Simulation summary

DFT-HSE06 predicts that a Si vacancy near the nitrided SiO2/4H-SiC interfaces on both polar faces (6.4 Å into the 4H-SiC from interface 2, the C face, (000-1), of 4H-SiC against nitrided SiO2, at a site bonded to 4 C) (remark: one site in one model; this method missed its lab check) has an A_iso(C-13) at the site of maximum spin density, q = -1 of 42.4 MHz.